Cohesive energy: calculated and measured

cubic Y2O3 (Ia-3): measured: 7.27 eV per atom (cubic, atomization enthalpy at 298 K, thermochemical cycle); 7.257 eV per atom (heats of formation); 6.92 eV per atom | calculated: diffusion Monte Carlo on cohesion (with LDA's fixed nodes) 7.3 eV/atom; r2SCAN+rVV10 7.37 eV/atom; r²SCAN 7.22 eV/atom
distorted rutile CrF2 (P21/c): measured: 4.75 eV per atom (heats of formation) | calculated: GGA-PBE 4.36 eV/atom
YCl3 (C2/m): measured: 4.64 eV per atom (heats of formation) | calculated: GGA-PBE 4.48 eV/atom; r²SCAN 4.61 eV/atom; diffusion Monte Carlo on cohesion (with LDA's fixed nodes) 4.75 eV/atom
CdI2-type CaI2: measured: 3.18 eV per atom (heats of formation); 221.3 kcal/mol, or 3.199 eV per atom | calculated: r²SCAN 3.4 eV/atom